- dimerized Si(100) (2×1) with a monolayer of F, one on each dimer atom, Ti atom (bonded to 4 N, and to F of the surface) of intact adsorbed Ti(NMe2)4, θ = 0.85 nm⁻²: HSE06 ΔSCF on r2SCAN+rVV10 geometries (remark: its lab check passed, but had no case like this; partly dissociated, with a bond stretched by over 18%; its calibration, in a metal, may not carry over; at best metastable, as a reacted form is lower; less sure for a transition metal in a compound) Ti 2p3/2 binding energy (referenced to the vacuum level of the adsorbate-free surface, calibrated to one measured line) 461.90 eV
- zircon-type ZrSiO$_{4}$, Y-vacancy pair (Y$_\text{Zr}$–V$_\text{O}$), charge 0, spin 1/2, about Cs symmetry, nucleus: Zr with 8 O at 2.11 to 2.28 Å, 3.66 Å from the atom with the most spin: PBEsol on HSE06 geometries (remark: this charge is never the stable one; the isotropic part is numerically unsure by about 3 MHz; the isotropic part lacks core polarization) ⁹¹Zr Fermi contact term A$_{iso}$ -17.1 MHz
- γ-InSe (R3m) doped with As on 3.12% of the Se sites (5.3×10²⁰ cm⁻³), bulk van der Waals crystal, ordered neutral dopants on the site next to 3 In in the layer's lower half along z, lattice fixed at undoped-host r2SCAN+rVV10 values, 3m site, without spin-orbit coupling: r2SCAN on r2SCAN+rVV10 geometries (remark: not checked against measurements; another form is close in energy, and other methods may prefer it) hole–dopant scattering potential (rms matrix element × cell volume) for states 0.52 Å⁻¹ apart and 0.36 eV from the band edge 220 eV Å³
- amorphous InGaZnO4 of low density (5.24 g/cm³), In atom (neighbours O at 2.04, 2.11, 2.16 and 2.51 Å; nearest metal Zn at 3.05 Å; 1.94 Å from the defect) with the most spin in its sphere at an O vacancy with one H 4.1 Å away (charge 0; as H on metal; the missing O was bonded to 2 In and 1 Zn; the metals nearest to the vacant site are In at 1.8 Å, In at 1.9 Å, Zn at 2.2 Å, Zn at 2.5 Å and In at 3.5 Å): LAK on r2SCAN geometries (remark: a learned potential made the glass; this form is never the stable one in HSE06) local s spin magnetization inside the PAW sphere 0.090 electrons, p-projected spin density integrated over the atomic PAW sphere 0.070 electrons, d component of the site-projected spin magnetisation (PAW sphere) 0.008 electrons
- gas-phase reaction Ru(C6H6) + Si(OH)4 → RuH(OSi(OH)3)(C6H6), second reactant: a molecular model of a silanol, in a model with no Si-H; surface modeled: silica: PBE0-D3(BJ)//ωB97X-D3(BJ) (ωB97X-V for some structures) (remark: not checked against measurements; the new group bends back onto the metal, which a surface may not allow) ΔH of reaction at 298 K -174.2 kJ mol⁻¹
- ZrB2 [P6/mmm], Rh on Zr's site: PBEsol on r2SCAN geometries (remark: not checked against measurements; may not be converged with the cell's size) Rh impurity formation energy, referenced to bulk Rh and bulk Zr 4.79 eV
- monoclinic HfO$_{2}$, F-Sc pair (F$_\text{O}$–Sc$_\text{Hf}$), ground-state structure at each charge state q: HSEsol (remark: the supercell may bias an open shell's anisotropy; not checked against measurements) lowest eigenvalue of the elastic dipole tensor in charge state -1, with the Fermi level at the VBM (positive for lattice expansion) -1.4 eV, P$_{2}$ (principal elastic dipole components ordered P$_{1}$ ≤ P$_{2}$ ≤ P$_{3}$, positive = expansive), q = -1, E$_{F}$ = E$_{VBM}$ 1.1 eV, largest principal value of the elastic dipole tensor in charge state -1 with the Fermi level at the VBM (positive for lattice expansion) 8.5 eV
- clean Cu(111) + 6.1 Br/nm², recoil ejection of CuBr from the surface, outward normal recoil on the CuBr moiety as a whole, bridging ligands shared with neighbours included, surface coordination 9 Cu-Cu/2 Br-Cu, Cu 2.03 Å down from the highest atom, 0.66 nm² surface cell, 0 K, 6.232 eV, one trajectory: r2SCAN molecular dynamics potential energy change ΔV at 160.56 fs along the trajectory 3.83 eV, potential energy change ΔV at 195.42 fs along the trajectory 3.88 eV, potential energy change ΔV at 228.86 fs along the trajectory 4.01 eV, potential energy change ΔV at 269.75 fs along the trajectory 4.27 eV, potential energy change ΔV at 311.6 fs along the trajectory 4.43 eV, potential energy change ΔV at 371.39 fs along the trajectory 4.83 eV
- amorphous In-Ga-Zn oxide (In:Ga:Zn = 3:2:1), hydroxyl's O at interstitial H (charge +1): LAK with a full core hole on r2SCAN geometries (remark: such values missed their lab check; a learned potential made the glass; some sites include a lasting rearrangement of the glass) O K-edge XAS onset shift vs. the same atom without the defect (mean of the 8 sites with 2 In and 1 Ga nearest neighbors) 2.12 eV, O K-edge XAS onset shift vs. the same atom without the defect (mean of the 4 sites with 2 In and 1 Zn nearest neighbors) 1.87 eV, O K-edge XAS onset shift vs. the same atom without the defect (mean of the 5 sites with 1 In and 1 Ga nearest neighbors) 1.90 eV, mean O K-edge XAS centroid shift over 32 sites, relative to the same atom in the defect-free structure 0.95 eV, shift of the intensity-weighted mean energy of the oxygen K-edge absorption from the same atom's defect-free value, minimum over 32 sites 0.49 eV, defect-induced shift of the O K-edge XAS centroid for the same atom (highest of 32 sites) 1.58 eV
- (10-10)-oriented LaCl$_{3}$ surface, reaction La(dmae)* + 2 Cl* → La vacancy + LaCl2(dmae)(g) (dmae = 2-dimethylaminoethoxide) at a top La atom (originally bonded to 8 Cl), surface area of 1.96 nm² per cell: rev-vdW-DF2//r2SCAN+rVV10 (remark: not checked against measurements) etch product desorption energy 4.40 eV
- zinc-blende InP, Au in an interstitial position (Au$_\text{i}$), +1 charge state, excluding phonon scattering by free carriers: r2SCAN + T-matrix and Boltzmann transport (remark: this method missed its lab check on dopants that give free carriers; the defect's scattering is probably a little low) k$_{L}$ (300 K, defect conc. 1e17 cm⁻³) 63.3 W/m·K, lattice thermal conductivity at 300 K for a defect concentration of 1 × 10¹⁸ cm⁻³ 57.2 W/m·K, κ$_{lat}$(300 K) at a defect concentration of 1×10¹⁹ cm⁻³ 36.9 W/m·K, lattice thermal conductivity at 300 K for a defect concentration of 1 × 10²⁰ cm⁻³ 15.5 W/m·K
- SiH$_{3}$CH$_{3}$* → CH$_{3}$* + SiH$_{3}$* step on Si-terminated CoSi$_{2}$(111) already holding 6.3 CH$_{2}$CHCH$_{2}$* per nm², in-plane cell area 1.12 nm²: harmonic transition-state theory on optB88-vdW//rev-vdW-DF2 (remark: the same calculation in rev-vdW-DF2 missed its lab check on clean surfaces' barriers; the surface itself rearranges; the barrier may be too high, as the path starts above the reactants' lowest state; a structure isn't fully relaxed; the layer rearranges into a higher form than its reference, and a lower one may exist; the search may have missed a lower arrangement of the layer; the barrier may be too low, as DFT didn't follow the whole path) base-10 logarithm of the forward reaction rate constant in s⁻¹ at 200 °C -23.5, base-10 logarithm of the forward reaction rate constant in s⁻¹ at 300 °C -17.4, base-10 logarithm of the forward reaction rate constant in s⁻¹ at 400 °C -13.1
- zinc-blende GaAs [F-43m], N-H pair (N$_\text{As}$–H$_\text{i}$), charge 0, spin 1/2, about C3v symmetry, nucleus: Ga with 1 H at 2.19 Å and 3 As at 2.43 Å, with the most spin: HSE06 (remark: the isotropic part lacks core polarization) ⁶⁹Ga principal hyperfine coupling constant (smallest in magnitude) 1126 MHz, middle principal value of A(⁶⁹Ga) by magnitude 1126 MHz, gallium-69 hyperfine parameter along the principal axis of strongest coupling 1428 MHz
- wurtzite-structure AlN containing 8.33 at.% calcium and 8.33 at.% titanium relative to total cations, (0001) layer under equibiaxial strain of +2%, one Al$_{40}$Ca$_{4}$Ti$_{4}$N$_{48}$ special quasi-random cell, domain-wall-free polarity inversion through the h-BN-like layered structure: HSE06 on r2SCAN+rVV10 geometries calculated E$_{gap}$ (at the transition state) 2.2 eV
- periclase (MgO), B-vacancy pair (B$_\text{Mg}$–V$_\text{Mg}$), charge -1, atom: B with 3 O at 1.39 to 1.46 Å and 2 Mg at 2.39 Å, part of the defect: PBEsol ΔSCF on r2SCAN geometries (remark: such values missed their lab check, which had only other elements) B 1s core-level binding energy shift relative to substitutional B on the Mg site in charge state +1 -1.17 eV
- rutile TiO2 [P42/mnm], W on Ti's site, charge 0, spin 1, about Cs symmetry: HSE06 N↑ − N↓ summed over all O atoms 0.22 electrons, N↑ − N↓ summed over all Ti atoms 1.11 electrons, N↑ − N↓ summed over all W atoms 0.67 electrons
- SiMe4 adsorbed on bare β-Si3N4(0001), molecularly adsorbed at 0.67 per nm²: r2SCAN+rVV10 (remark: the surface is metastable, as it has a lower form; at best metastable, as a reacted form is lower in r2SCAN+rVV10) adsorption-induced deformation energy of the surface 0.43 eV, energy cost of distorting the adsorbate from its free geometry to its adsorbed geometry 0.80 eV, adsorbate-slab interaction energy, excluding deformation energies -2.42 eV, nonlocal dispersion contribution to the adsorption energy -0.38 eV
- entrance-channel complex of the gas-phase protolysis reaction Cu(acac)2 + (CH$_{3}$)$_{3}$CNH$_{2}$ = Cu((CH$_{3}$)$_{3}$CNH)(acac) + Hacac, doublet; Hacac: acetylacetone (enol), acac: acetylacetonate: PBE0-D3(BJ)//ωB97X-D3(BJ) (remark: not checked against measurements) H(298 K) − ΣH(free reactants, 298 K) -50.7 kJ mol⁻¹
- SiH$_{2}$Cl$_{2}$* dissociating to SiH$_{2}$Cl* + Cl* on Co/Si-terminated CoSi(100) at 3.2 Me-amd/nm², 1.56 nm² cell, Me-amd: N,N'-dimethylacetamidinate: harmonic transition-state theory on rev-vdW-DF2 (remark: this method missed its lab check on clean surfaces' barriers; it may split as it lands; the layer has a lower arrangement that the search missed) base-10 logarithm of the forward reaction rate constant in s⁻¹ at 200 °C 6.7, base-10 logarithm of the forward reaction rate constant in s⁻¹ at 300 °C 7.4, base-10 logarithm of the forward reaction rate constant in s⁻¹ at 400 °C 7.9
- amorphous indium gallium zinc oxide with an atomic ratio of In:Ga:Zn = 10:1:1, Ga atom (neighbours O at 1.82, 1.85 and 1.91 Å; H at 1.63 Å; nearest metal In at 3.09 Å; 1.63 Å from the defect) at an O vacancy holding one H (charge +1; as H on metal; the missing O was bonded to 2 In and 1 Ga; nearest metals Ga at 2.0 Å, In at 2.3 Å, In at 2.7 Å, Zn at 3.7 Å and Ga at 3.8 Å): r2SCAN (remark: not checked against measurements; a learned potential made the glass; without the cell's charged background, about 0.2 eV higher per unit of positive charge; with the core hole its sign may differ) Ga 1s binding energy shift without final-state effects, relative to the Ga average in the defect-free film 0.85 eV, initial-state chemical shift of the Ga 1s XPS binding energy from the same atom's defect-free value 0.47 eV
- wurtzite GaN, Pt in an interstitial position (Pt$_\text{i}$), charge +1, spin 1/2, about C1 symmetry, nucleus: N with 3 Ga at 1.90 to 2.10 Å and 1 Pt at 1.95 Å, 1.95 Å from the atom with the most spin: HSE06 p-projected spin magnetization within the atom's PAW sphere 0.217 electrons
- surface reaction SiH$_{3}$CH$_{3}$_ad → SiH$_{2}$CH$_{3}$_ad + H_ad on Si-terminated MoSi$_{2}$(112) (tetragonal phase) in the presence of 6.5 coadsorbed Br per nm², in-plane cell area 1.24 nm²: optB88-vdW//rev-vdW-DF2 (remark: the same calculation in rev-vdW-DF2 missed its lab check on clean surfaces' barriers; the layer has a lower arrangement that the search missed; the surface itself rearranges; the layer rearranges into a higher form than its reference, and a lower one may exist; it binds differently on the clean surface) ΔΔE_TS (covered − clean, each vs. gas phase) 0.83 eV
- glassy MgAl$_{2}$O$_{4}$, reaction Al-O + HF → Al-F + H-O of one molecule with one Al-O bond, minimum encountered when sampling such bonds: r2SCAN on r2SCAN+rVV10 geometries (remark: barely checked against measurements; a learned potential made the glass; probably about 0.2 eV too low, to judge by coupled cluster on molecules; the search is unsure in glasses with a metal; the molecule may have easier ways to react; the attacked bond doesn't fully break; a higher saddle may lie on the way) relative TS energy ΔE$_{TS}$ (w.r.t. the gas-phase reactant and guest-free glass) -0.32 eV
- decomposition of adsorbed SiH$_{3}$N(CH$_{3}$)$_{2}$ to adsorbed SiH$_{2}$N(CH$_{3}$)$_{2}$ and adsorbed H on silicon-terminated C54 TiSi$_{2}$(111) with 13.2 preadsorbed fluorine atoms per square nanometer, in-plane cell area 1.36 nm²: optB88-vdW//rev-vdW-DF2 (remark: the same calculation in rev-vdW-DF2 missed its lab check on clean surfaces' barriers; the surface itself rearranges; the layer rearranges into a lower form than its reference; it may split as it lands; the layer has a lower arrangement that the search missed; the barrier may be too high, as the path starts above the reactants' lowest state; counts from the reactant's rearranged layer; the top may be too high, as its layer is in a higher form than the reactant's; the search may have missed a lower arrangement of the layer; may include a further rebuilding of the surface; the layer is metastable) energy barrier for the surface reaction from the adsorbed initial state 1.44 eV
- 4H-SiC [P63mc], Mg on Si's site next to Mg on Si's site, 4H polytype, charge 0, spin 2, on the hexagonal site of Si and the quasi-cubic site of Si, about C1 symmetry, nucleus: C with 3 Si at 1.84 to 1.86 Å and 1 Mg at 2.15 Å, 3.47 Å from the atom with the most spin, mean of 3 alike: r2SCAN on HSE06 geometries (remark: a state with opposed spins is lower; the ground state is unsure; in a test radical the isotropic part was over 25% off the all-electron value) isotropic ¹³C hyperfine coupling constant 17.1 MHz, b(¹³C) (where A∥ = a + 2b) 11.0 MHz
- HfH(NH$_{2}$)F* → Hf(NH$_{2}$)F* + H* on Hf/N-terminated HfN(100): optB88-vdW//rev-vdW-DF2 (remark: the same calculation in rev-vdW-DF2 missed its lab check) energy barrier for the surface reaction from the adsorbed initial state 0.65 eV
- IrSi [Pnma], Ar migration by the interstitial mechanism, on the way Ar takes a site of Si and pushes that atom out: RPBE on rescaled r2SCAN geometries (remark: not checked against measurements; the small cell strains the interstitial, raising its energy; the small cell strains the saddle, raising its energy; a lower path may have been missed) diffusion barrier in the (001) plane without zero-point correction 2.87 eV, E$_{m}$ in the (001) plane (incl. r2SCAN ZPE) 2.87 eV
- gas-phase oxygen transfer Rh(C2H4)2(acac) + N2O → RhO(C2H4)2(acac) + N2, acac: acetylacetonate: ωB97X-D3(BJ) ΔS$_{r}$(T = 298 K, P = 1 bar) 32.2 J/(mol K), zero-point vibrational energy contribution to the heat of reaction -12.4 kJ mol⁻¹
- single-silanol-terminated (101) surface of α-cristobalite SiO$_{2}$ with a hydroxyl density of 4.9 nm⁻², etch step (*O)3SiF + HF(g) + H2O(g) → (*O)2SiF2 + *OH + H2O(g) (HF breaking the Si-O back bond, with H2O as the proton's relay; biaxially strained by -2%), simulation cell of 1.57 nm²: HSE06-D3(BJ)//r2SCAN+rVV10 calculated band gap of the thin slab before the reaction step, including surface states 7.83 eV, pre-reaction highest occupied energy level of the slab with respect to vacuum -9.21 eV, vacuum-aligned LUMO level of the starting slab -1.37 eV, calculated thin-slab band gap including surface states after the reaction step and removal of any gaseous product 7.57 eV, highest occupied eigenvalue of the reacted slab, referenced to the vacuum level, with no gas-phase products present -9.04 eV, lowest unoccupied energy level of the slab relative to vacuum after the reaction step and removal of any gaseous product -1.46 eV
- the reaction SiH3CH3* → CH3* + SiH3* on Si-terminated TaSi2(10-12) precovered with 3.9 N(CH3)2 per nm², 1.53 nm² cell: r2SCAN+rVV10//rev-vdW-DF2 (remark: the same calculation in rev-vdW-DF2 missed its lab check on clean surfaces' barriers; an adsorbed state may be short-lived; the layer rearranges into a higher form than its reference, and a lower one may exist; only an estimate, as no saddle converged) energy barrier for the surface reaction from the adsorbed initial state 2.23 eV
- gaseous Co(OMe), name: methoxocobalt: binary-encounter-Bethe (BEB) theory on G0W0 levels//ωB97X-D3(BJ) (remark: not checked against measurements; a ground state's spin is unsure; spin-contaminated) total EI cross section (50 eV) 8.57 Å², total EI cross section (70 eV) 9.32 Å², total EI cross section (100 eV) 9.48 Å², total EI cross section (200 eV) 8.29 Å², total EI cross section (500 eV) 5.39 Å², total EI cross section (1000 eV) 3.43 Å²
- wurtzite-structure GaN containing 16.7 at.% zinc and 16.7 at.% titanium relative to total cations, (0001) layer under equibiaxial strain of +2%, one Ga$_{32}$Zn$_{8}$Ti$_{8}$N$_{48}$ special quasi-random cell, domain-wall-free polarity inversion through the h-BN-like layered structure: LDA (remark: not checked against measurements) ferroelectric switching barrier 302.8 meV per formula unit, energy difference between the reversed and initial states at fixed dopant positions -0.8 meV per formula unit, spontaneous polarisation along c, taken as half the switched charge 124.3 μC/cm²